Calculated properties

Within SCAN, ZnCu2SiSe2Te2 (space group Fmm2) is found to have an electron band mass of 0.23 m_e.

In5N2PSbAs (space group Cm) was studied in SG4, where its V/N equals 22.4 A^3/atom.

Within GGA-PBEsol, Bi2InSc3O4 (space group Amm2) is found to have a B0 of 70 GPa.

Within PBEsol+D3(BJ), AlInO3 (space group R3m) is found to have a calculated band gap of 2.12 eV.

ordered Cd0.6Mg0.4S (space group I-4m2) was studied in r²SCAN, where its V/N equals 24.3 A^3/atom.

Within GGA-PBEsol, ordered In0.25Ga1.25Al0.5O3 (space group P1) is found to have an isotropic aggregate VS of 3.624 km/s and a Debye temperature from elastic wave velocities of 559.6 K.

rutile FeO2 was studied in v2-sregTM (remark: not the ground state; doubtful), where its DOS near EF (about ±0.4 eV) equals 0.800 states/eV per atom.

ordered LaAl0.75Ga0.25O3 (space group P-1) was studied in HSE, where its E_f equals -3.28 eV per atom.